Calculated properties

We ran r2SCAN meta-GGA on a Zn atom (bonded to 4 O; 3.31 Å from the defect) at an O vacancy holding one H (charge +1; as H on metal; the missing O was bonded to 1 Ga and 2 Zn; nearest metals Ga at 1.9 Å, Zn at 2.1 Å, Zn at 2.2 Å, Zn at 3.0 Å and Ga at 3.0 Å) in amorphous InGaZnO4 of low density (5.24 g/cm³) (remark: such values missed their lab check; a learned potential made the glass; includes a lasting rearrangement of the glass) and found that its quadrupole coupling C_Q of ⁶⁷Zn is 20.1 MHz and its field-gradient asymmetry η is 0.64. We ran HSE06 on r2SCAN geometries on a Zn atom (with a share of the trapped electrons; neighbours O at 1.97, 1.99 and 2.14 Å; nearest metal Zn at 2.54 Å; 1.82 Å from the defect) at an O vacancy (charge 0; the missing O was bonded to 1 In and 3 Zn; nearest metals Zn at 1.4 Å, Zn at 1.8 Å, In at 2.0 Å, Zn at 2.5 Å and Zn at 3.1 Å) in non-crystalline In-Zn oxide of metal composition In:Zn = 1:3 (remark: such values missed their lab check; a learned potential made the glass; the structure isn't a minimum in HSE06) and found that its quadrupole coupling C_Q of ⁶⁷Zn is 16.9 MHz and its field-gradient asymmetry η is 0.46. We ran HSE06 on r2SCAN geometries on a Zn atom (bonded to 4 O; 3.56 Å from the defect) at an O vacancy (charge 0; the missing O was bonded to 1 Ga and 3 Zn; nearest metals Ga at 1.4 Å, Zn at 1.7 Å, Zn at 2.0 Å, Zn at 2.2 Å and In at 2.9 Å) in a-InGaZnO (In:Ga:Zn = 1:1:2) (remark: such values missed their lab check; a learned potential made the glass) and found that its quadrupole coupling C_Q of ⁶⁷Zn is 11.9 MHz. We ran r2SCAN meta-GGA on a Zn atom (with a share of the trapped electrons; neighbours O at 2.02, 2.07 and 2.08 Å; nearest metal Zn at 2.51 Å; 1.6 Å from the defect) at an O vacancy (charge 0; the missing O was bonded to 2 In and 2 Zn; nearest metals Zn at 1.6 Å, Zn at 1.7 Å, In at 1.9 Å, In at 2.6 Å and Ga at 3.4 Å) in a-InGaZnO (In:Ga:Zn = 2:1:2) (remark: such values missed their lab check; a learned potential made the glass) and found that its quadrupole coupling C_Q of ⁶⁷Zn is 18.7 MHz and its field-gradient asymmetry η is 0.23. We ran LAK on r2SCAN geometries on a Zn atom (neighbours O at 1.92, 1.99, 2.06 and 2.16 Å; nearest metal Ga at 2.88 Å; 2.24 Å from the defect) at an O vacancy (charge +2; the missing O was bonded to 1 Ga and 3 Zn; nearest metals Zn at 2.2 Å, Zn at 2.4 Å, Ga at 2.4 Å, Zn at 2.6 Å and Ga at 3.1 Å) in a-InGaZnO (In:Ga:Zn = 1:1:4) (remark: such values missed their lab check; a learned potential made the glass) and found that its quadrupole coupling C_Q of ⁶⁷Zn is 50.9 MHz and its field-gradient asymmetry η is 0.43. When a Zn atom (bonded to 3 O; to 4 O without the defect; 2.50 Å from the defect) at an O vacancy (charge 0; the missing O was bonded to 1 Ga and 3 Zn; nearest metals Ga at 1.6 Å, Zn at 1.8 Å, Zn at 2.5 Å, Zn at 2.7 Å and Ga at 3.6 Å) in non-crystalline Ga-Zn oxide of metal composition Ga:Zn = 1:1 is calculated with r2SCAN meta-GGA (remark: such values missed their lab check; a learned potential made the glass), the quadrupole coupling C_Q of ⁶⁷Zn is 46.3 MHz and the field-gradient asymmetry η is 0.60. We ran r2SCAN meta-GGA on a Zn atom (bonded to 4 O at 1.87 to 2.03 Å) in a-InGaZnO (In:Ga:Zn = 4:2:3) (defect-free quenched configuration #2) (remark: such values missed their lab check; a learned potential made the glass) and found that its quadrupole coupling C_Q of ⁶⁷Zn is 20.4 MHz and its field-gradient asymmetry η is 0.58. When a Zn atom (bonded to 4 O at 1.89 to 2.07 Å) (the higher in coupling of 2 such) in a-InGaZnO (In:Ga:Zn = 2:1:1) (defect-free quenched configuration #7) is calculated with HSE06 on r2SCAN geometries (remark: such values missed their lab check; a learned potential made the glass), the quadrupole coupling C_Q of ⁶⁷Zn is 27.9 MHz.